First-principles data

r²SCAN run on Zn2(BO3)Cl (R-3c) finished: V_zz at the Zn nucleus = 3.42 ×10²¹ V/m², asymmetry parameter of the electric field gradient at Zn = 0.00, magnitude of e²qQ/h at the Zn site = 10.1 MHz, highest NQR transition frequency for Zn = 3.03 MHz, V_zz at the B nucleus = 2.54 ×10²¹ V/m², asymmetry parameter of the electric field gradient at B = 0.00
r²SCAN run on Pd3Au4Zn (C2/m) finished: V_zz at the Zn nucleus = 2.14 ×10²¹ V/m², asymmetry parameter of the electric field gradient at Zn = 0.62, magnitude of e²qQ/h at the Zn site = 6.30 MHz, highest NQR transition frequency for Zn = 1.77 MHz
r²SCAN run on trigonal CaTaSbO6 (P-31c, no. 163) finished: V_zz at the Ca nucleus = -0.08 ×10²¹ V/m², asymmetry parameter of the electric field gradient at Ca = 0.00, magnitude of e²qQ/h at the Ca site = 0.079 MHz, highest NQR transition frequency for Ca = 0.017 MHz, V_zz at the Ta nucleus = 15.3 ×10²¹ V/m², asymmetry parameter of the electric field gradient at Ta = 0.00
r²SCAN run on SrCa3Rh (P-1) finished: V_zz at the Sr nucleus = -2.75 ×10²¹ V/m², asymmetry parameter of the electric field gradient at Sr = 0.25, magnitude of e²qQ/h at the Sr site = 20.3 MHz, highest NQR transition frequency for Sr = 3.36 MHz, V_zz at the Rh nucleus = 2.46 ×10²¹ V/m², asymmetry parameter of the electric field gradient at Rh = 0.60
r²SCAN run on YRhCu4 (Cmmm) finished: V_zz at the Y nucleus = -5.90 ×10²¹ V/m², asymmetry parameter of the electric field gradient at Y = 0.71, V_zz at the Rh nucleus = -10.5 ×10²¹ V/m², asymmetry parameter of the electric field gradient at Rh = 0.61
r²SCAN+rVV10 run on Y6Sb3PSe2 (C2/m) finished: V_zz at the P nucleus = -0.81 ×10²¹ V/m², asymmetry parameter of the electric field gradient at P = 0.14, V_zz at the Se nucleus = -3.10 ×10²¹ V/m², asymmetry parameter of the electric field gradient at Se = 0.04
r²SCAN run on monoclinic iron phosphide (FeP4) (P21/c, no. 14) finished: V_zz at the Fe nucleus = -7.85 ×10²¹ V/m², asymmetry parameter of the electric field gradient at Fe = 0.95
r²SCAN run on CaFeCuC (P4/nmm) finished: V_zz at the Cu nucleus = 5.75 ×10²¹ V/m², asymmetry parameter of the electric field gradient at Cu = 0.00, magnitude of e²qQ/h at the Cu site = 30.6 MHz, highest NQR transition frequency for Cu = 15.3 MHz, V_zz at the C nucleus = 1.40 ×10²¹ V/m², asymmetry parameter of the electric field gradient at C = 0.00
r²SCAN run on Y3Pd2Au (P4/mmm) finished: V_zz at the Pd nucleus = -0.62 ×10²¹ V/m², asymmetry parameter of the electric field gradient at Pd = 0.00, magnitude of e²qQ/h at the Pd site = 9.83 MHz, highest NQR transition frequency for Pd = 2.95 MHz
r²SCAN run on triclinic intermetallic Au8ZnAl2 (P-1, no. 2) finished: V_zz at the Zn nucleus = 6.07 ×10²¹ V/m², asymmetry parameter of the electric field gradient at Zn = 0.37, magnitude of e²qQ/h at the Zn site = 17.9 MHz, highest NQR transition frequency for Zn = 5.24 MHz, V_zz at the Al nucleus = -1.00 ×10²¹ V/m², asymmetry parameter of the electric field gradient at Al = 0.68
r²SCAN run on BaScGa2 (P4/mmm) finished: V_zz at the Ba nucleus = -14.4 ×10²¹ V/m², asymmetry parameter of the electric field gradient at Ba = 0.00, magnitude of e²qQ/h at the Ba site = 82.0 MHz, highest NQR transition frequency for Ba = 41.0 MHz, V_zz at the Sc nucleus = 3.50 ×10²¹ V/m², asymmetry parameter of the electric field gradient at Sc = 0.00
r²SCAN+U run on rhombohedral magnesium zinc iron oxide (MgZn2Fe3O8) (R-3m, no. 166) finished: V_zz at the Mg nucleus = -0.55 ×10²¹ V/m², asymmetry parameter of the electric field gradient at Mg = 0.00, magnitude of e²qQ/h at the Mg site = 2.64 MHz, highest NQR transition frequency for Mg = 0.793 MHz, V_zz at the Zn nucleus = 0.33 ×10²¹ V/m², asymmetry parameter of the electric field gradient at Zn = 0.00
r²SCAN run on tetragonal Y2PSe (I41/amd, no. 141) finished: V_zz at the Y nucleus = -3.70 ×10²¹ V/m², asymmetry parameter of the electric field gradient at Y = 0.89, V_zz at the P nucleus = -1.51 ×10²¹ V/m², asymmetry parameter of the electric field gradient at P = 0.00, V_zz at the Se nucleus = 2.96 ×10²¹ V/m², asymmetry parameter of the electric field gradient at Se = 0.00
r²SCAN+rVV10 run on Sr6P2NCl3 (C2/m) finished: V_zz at the P nucleus = 1.76 ×10²¹ V/m², asymmetry parameter of the electric field gradient at P = 0.00, V_zz at the N nucleus = 1.18 ×10²¹ V/m², asymmetry parameter of the electric field gradient at N = 0.17, magnitude of e²qQ/h at the N site = 0.583 MHz, highest NQR transition frequency for N = 0.462 MHz
r²SCAN run on CuSbF6 (P-31c) finished: V_zz at the Cu nucleus = -1.25 ×10²¹ V/m², asymmetry parameter of the electric field gradient at Cu = 0.00, magnitude of e²qQ/h at the Cu site = 6.63 MHz, highest NQR transition frequency for Cu = 3.32 MHz, V_zz at the Sb nucleus = -1.05 ×10²¹ V/m², asymmetry parameter of the electric field gradient at Sb = 0.00
r²SCAN run on montebrasite (LiAl(PO4)(OH)) finished: V_zz at the Li nucleus = 0.116 ×10²¹ V/m², asymmetry parameter of the electric field gradient at Li = 0.79, magnitude of e²qQ/h at the Li site = 0.112 MHz, highest NQR transition frequency for Li = 0.061 MHz, V_zz at the H nucleus = 3.67 ×10²¹ V/m², asymmetry parameter of the electric field gradient at H = 0.08
r²SCAN run on trigonal zinc lead arsenide (Zn2PbAs2) (P-3m1, no. 164) finished: V_zz at the As nucleus = 1.24 ×10²¹ V/m², asymmetry parameter of the electric field gradient at As = 0.00, magnitude of e²qQ/h at the As site = 9.32 MHz, highest NQR transition frequency for As = 4.66 MHz
r²SCAN run on orthorhombic hafnium nickel carbide (Hf4NiC2) (Cmcm, no. 63) finished: V_zz at the Ni nucleus = -7.29 ×10²¹ V/m², asymmetry parameter of the electric field gradient at Ni = 0.33, magnitude of e²qQ/h at the Ni site = 28.5 MHz, highest NQR transition frequency for Ni = 14.5 MHz, V_zz at the C nucleus = 0.32 ×10²¹ V/m², asymmetry parameter of the electric field gradient at C = 0.61
r²SCAN+rVV10 run on monoclinic K6Au2I3Cl (C2/m, no. 12) finished: V_zz at the Cl nucleus = -0.64 ×10²¹ V/m², asymmetry parameter of the electric field gradient at Cl = 0.05, magnitude of e²qQ/h at the Cl site = 1.26 MHz, highest NQR transition frequency for Cl = 0.633 MHz
r²SCAN run on hexagonal rubidium titanium fluoride (Rb2TiF6) (P63mc, no. 186) finished: V_zz at the Ti nucleus = 0.71 ×10²¹ V/m², asymmetry parameter of the electric field gradient at Ti = 0.00, magnitude of e²qQ/h at the Ti site = 4.26 MHz, highest NQR transition frequency for Ti = 0.913 MHz
r²SCAN+rVV10 run on orthorhombic cesium thallium calcium chloride (CsTl2CaCl5) (Immm, no. 71) finished: V_zz at the Cs nucleus = 3.80 ×10²¹ V/m², asymmetry parameter of the electric field gradient at Cs = 0.61, magnitude of e²qQ/h at the Cs site = 0.315 MHz, highest NQR transition frequency for Cs = 0.065 MHz, V_zz at the Tl nucleus = -7.91 ×10²¹ V/m², asymmetry parameter of the electric field gradient at Tl = 0.61
r²SCAN+rVV10 run on C30H20Cl2 (P-1) finished: V_zz at the Cl nucleus = 34.2 ×10²¹ V/m², asymmetry parameter of the electric field gradient at Cl = 0.12, magnitude of e²qQ/h at the Cl site = 67.6 MHz, highest NQR transition frequency for Cl = 33.9 MHz
r²SCAN run on YMgRu (P-62m) finished: V_zz at the Y nucleus = 1.75 ×10²¹ V/m², asymmetry parameter of the electric field gradient at Y = 0.38, V_zz at the Mg nucleus = -0.77 ×10²¹ V/m², asymmetry parameter of the electric field gradient at Mg = 0.09, magnitude of e²qQ/h at the Mg site = 3.70 MHz, highest NQR transition frequency for Mg = 1.11 MHz
r²SCAN run on trigonal intermetallic ScFe8Al3 (P3m1, no. 156) finished: V_zz at the Sc nucleus = -0.45 ×10²¹ V/m², asymmetry parameter of the electric field gradient at Sc = 0.00, magnitude of e²qQ/h at the Sc site = 2.38 MHz, highest NQR transition frequency for Sc = 0.510 MHz